First-principles data

With DFT (r2SCAN), we obtain for BaB4O7 (#31) (for T = 600 K) a size of cubic forces relative to harmonic forces in per cent for classical thermal motion of 15, a four-phonon share of heat-carrying phonon scattering in per cent of 6 and a percentage of lattice thermal conductivity from wave-like tunnelling of 14.
With r2SCAN+rVV10, we obtain for MgGaAlTe2Se2 (#5) (for T = 300 K) a size of cubic forces relative to harmonic forces in per cent for classical thermal motion of 18, a four-phonon share of heat-carrying phonon scattering in per cent of 8 and a percentage of lattice thermal conductivity from wave-like tunnelling of 1.
Calculations on BaZrWO6 (#163) (for T = 600 K) with DFT (r2SCAN) yield a size of cubic forces relative to harmonic forces in per cent for classical thermal motion of 21, a four-phonon share of heat-carrying phonon scattering in per cent of 17 and a percentage of lattice thermal conductivity from wave-like tunnelling of 35.
Calculations on BaSr2As2 (#164) (for T = 300 K) with r2SCAN+rVV10 yield a size of cubic forces relative to harmonic forces in per cent for classical thermal motion of 19, a four-phonon share of heat-carrying phonon scattering in per cent of 8 and a percentage of lattice thermal conductivity from wave-like tunnelling of 5.
Calculations on FeRhF6 (#148) (for T = 300 K) with r2SCAN+U yield a size of cubic forces relative to harmonic forces in per cent for classical thermal motion of 18, a four-phonon share of heat-carrying phonon scattering in per cent of 7 and a percentage of lattice thermal conductivity from wave-like tunnelling of 3.
Calculations on Ag2Ta4O11 (#167) (for T = 300 K) with DFT (r2SCAN) yield a size of cubic forces relative to harmonic forces in per cent for classical thermal motion of 14, a four-phonon share of heat-carrying phonon scattering in per cent of 24 and a percentage of lattice thermal conductivity from wave-like tunnelling of 50.
With DFT (r2SCAN), we obtain for half-Heusler ThNiSn (for T = 300 K) a size of cubic forces relative to harmonic forces in per cent for classical thermal motion of 14, a four-phonon share of heat-carrying phonon scattering in per cent of 7 and a percentage of lattice thermal conductivity from wave-like tunnelling of 2.
Calculations on Ba2FeNbO6 (P63/mmc) (at 600 K) with r2SCAN+U yield a size of cubic forces relative to harmonic forces in per cent for classical thermal motion of 20, a four-phonon share of heat-carrying phonon scattering in per cent of 13 and a percentage of lattice thermal conductivity from wave-like tunnelling of 44.
With DFT (r2SCAN), we obtain for MgSn2O5 (#63) (for T = 600 K) a size of cubic forces relative to harmonic forces in per cent for classical thermal motion of 19, a four-phonon share of heat-carrying phonon scattering in per cent of 19 and a percentage of lattice thermal conductivity from wave-like tunnelling of 10.
Calculations on Ge4SeS3 (#2) (for T = 300 K) with r2SCAN+rVV10 yield a size of cubic forces relative to harmonic forces in per cent for classical thermal motion of 19, a four-phonon share of heat-carrying phonon scattering in per cent of 9 and a percentage of lattice thermal conductivity from wave-like tunnelling of 4.
With DFT (r2SCAN), we obtain for high-pressure delta-V2O5 (for T = 600 K) a size of cubic forces relative to harmonic forces in per cent for classical thermal motion of 20, a four-phonon share of heat-carrying phonon scattering in per cent of 10 and a percentage of lattice thermal conductivity from wave-like tunnelling of 27.
Calculations on Ba4PtO6 (#167) (for T = 300 K) with DFT (r2SCAN) yield a size of cubic forces relative to harmonic forces in per cent for classical thermal motion of 18, a four-phonon share of heat-carrying phonon scattering in per cent of 5 and a percentage of lattice thermal conductivity from wave-like tunnelling of 11.